Computed values

Formula	Symmetry	Method	Formation energy [eV/atom]
Cs2BaPbF6	R3	r2SCAN	-3.14
monoclinic Co2SiP4S	C2/m, #12	PBE	-0.49